DFT results

formula	space group	case	method	DOS within ~0.4 eV of EF [states/eV per atom]
In5S7	C2/m	Se substituting for S (site 3 of 4), 1 in 21	HSE	0.116